First-principles data

At the PBEsol level, Sc2ZrAl6 intermetallic (space group P6/mmm, #191) shows a formation enthalpy of -0.48 eV per atom.
At the r2SCAN level, Cr substituting for Al in NiAl2O4 (space group I41/amd) (1 in 8) (remark: doubtful: it includes the strain energy of another functional's geometry) shows a substitutional energy of 2.14 eV.
At the HISS+SOC level, the (101) surface of BeCu2I4 (beryllium copper iodide) (space group I-42m, #121) (t_film = 15.8 Å) shows an electron affinity of 2.23 eV.
According to DD-r2SCANH, the v(Sc)[0] defect (site 2 of 4) in Y2Sc4InN7 (yttrium scandium indium nitride) (space group Imm2, #44) (28-atom simulation cell) (remark: doubtful: the moment doesn't fit the electron count, so bands are partly filled on this k-mesh) has a calculated largest gap near EF of 0.827 eV, a calculated energy gap between occupied and unoccupied states of 0.000 eV, a net spin magnetization integrated over the cell of 1.75 μB and a largest on-site spin moment of 0.512 μB.
According to OFR2, Sn8Ge3Si5 (space group Pm) has a near-Fermi-level density of states (DOS, window half-width ≈ 0.4 eV) of 0.106 states/eV per atom.
At the PBEsol level, the (101) surface of Ta2Ru3Al (space group P4/mmm) (8.8 Å film) shows a near-Fermi-level density of states (DOS, window half-width ≈ 0.2 eV) of 0.706 states/eV per atom.
At the r2SCAN level, PtSbSe (space group P3m1, #156) shows a near-Fermi-level density of states (DOS, window half-width ≈ 0.4 eV) of 0.414 states/eV per atom.
According to MACE-MPA-0 (machine-learned potential), Sc2Co3Cu3Au intermetallic (space group Cm, #8) has a formation enthalpy of -0.28 eV per atom.
At the HISS level, the (10-10) surface of NiPbF6 (nickel lead fluoride) (space group R-3, #148) (t_film = 6.0 Å) shows a calculated electronic band gap of 4.31 eV.
According to PBEsol, the B(C) defect (next to 6 Hf) in Hf2Ti3Al2C3 (hafnium titanium aluminum carbide) (space group R3m, #160) (site fraction 1/12) has a near-Fermi-level density of states (DOS, window half-width ≈ 0.4 eV) of 0.361 states/eV per atom.
At the PBEsol level, LuPd4 (space group I4/m) shows a formation enthalpy of -0.65 eV per atom.
At the r2SCAN+D3(BJ) level, SnIrPtO6 (space group Cm) shows a theoretical density of 9.127 g/cc, an average nearest-neighbour interatomic distance of 2.033 Å, an a-axis lattice constant of 12.39 Å, a unit-cell parameter b of 3.169 Å, a unit-cell parameter c of 5.582 Å and an interaxial angle β in the conventional cell of 91.67 deg.
At the WC level, the Sn(Zn) defect (site 1 of 2) in CaNi2Zn3 intermetallic (space group P6/mmm, #191) (x_Sn = 5.56%) shows a near-Fermi-level density of states (DOS, window half-width ≈ 0.4 eV) of 0.476 states/eV per atom.
According to PBEsol, ErPb7S8 (erbium lead sulfide) (space group I4/mmm, #139) (well-separated dopants) (remark: doubtful) has a net spin magnetization integrated over the cell of 4.886 μB and a largest on-site spin moment of 2.398 μB.
According to LDA, a freestanding sheet of AcPtI (actinium platinum iodide) has a calculated largest gap near EF of 0.865 eV and a calculated energy gap between occupied and unoccupied states of 0.865 eV.
At the r2SCAN level, the (010) surface of ZrAuAl2 (space group Cmcm) (15.3 Å film) shows an average nearest-neighbour interatomic distance of 2.667 Å, a slab thickness between the outermost nuclei of 13.46 Å and a separation of the closest pair of atoms of 2.590 Å.